Computed values

Formula, Symmetry, Case, Method, Work function [eV]
Ba4Mn3ScO12, R-3m, "(10-11) surface, ending in Ba over O", DFT (r2SCAN), 4.15